{"formula": "TiSi3O8", "sg": "P2/m", "case": "(001) in-plane biaxial strain of +1%", "xc": "DFT (PBEsol)", "harmonic mean of the directional hole effective masses [m₀]": 1.500, "ΔE vs. the undeformed cell [meV per atom]": 2.483, "mean biaxial stress (tension positive) [GPa]": 4.796}
{"formula": "TlPd2Pt", "sg": "P4/mmm", "xc": "PBEsol+DMFT", "maximum dynamically screened moment of a d shell in the paramagnetic state [μB]": 0.039, "instantaneous d-shell moment (maximum over sites) [μB]": 0.713, "quasiparticle mass enhancement": 1.036}
{"formula": "ilmenite-type zinc metatitanate", "xc": "PET-OMat-S (machine-learned potential)", "mean atomic volume [A^3/atom]": 10.7}
{"formula": "cesium vanadium trichloride (CsVCl3)", "sg": "P63/mmc", "case": "(0001) in-plane biaxial strain of +1%", "xc": "DFT (r2SCAN)", "remark": "doubtful: the run may have ended in a false, metastable or unconverged electronic or spin state", "strain perpendicular to the (0001) plane [%]": -0.305}
{"formula": "GaNiPdSc", "sg": "P63mc", "xc": "DFT (r2SCAN)", "electronic density of states near the Fermi level (within about 0.2 eV) [states/eV per atom]": 0.653}
{"formula": "Ni9YLa2", "sg": "R-3m", "xc": "DFT (PBEsol)", "mean atomic volume [A^3/atom]": 14.3}
{"formula": "C28H14O6", "sg": "P21/c", "case": "at 2 GPa", "xc": "MVS", "electron effective mass [m₀]": 2.19}
{"formula": "PtMnGe", "sg": "P63/mmc", "xc": "SevenNet-l3i5 (machine-learned potential)", "G_VRH [GPa]": 13.64, "modulus of elasticity (Hill average) [GPa]": 39.27, "second-order elastic constant C11 [GPa]": 173.2, "second-order elastic constant C12 [GPa]": 159.5, "second-order elastic constant C13 [GPa]": 78.83, "second-order elastic constant C33 [GPa]": 100.1}
{"formula": "SrNb6O16", "sg": "Amm2", "xc": "r²SCANh", "calculated band-gap energy [eV]": 3.01}
{"formula": "Cd2Ge3O8", "sg": "C2/m", "case": "uniaxial ε_[100] = +2.4%, ε⊥ = 0", "xc": "DFT (PBEsol)", "remark": "doubtful", "harmonic mean of the directional hole effective masses [m₀]": 1.830}
{"formula": "V6ZrHfGe4", "sg": "Amm2", "case": "(001) in-plane biaxial strain of +1.2%", "xc": "DFT (PBEsol)", "calculated band-gap energy [eV]": 0.00}
{"formula": "CdPb2SeTe2", "sg": "I4/mmm", "xc": "OFR2", "calculated band-gap energy [eV]": 0.00}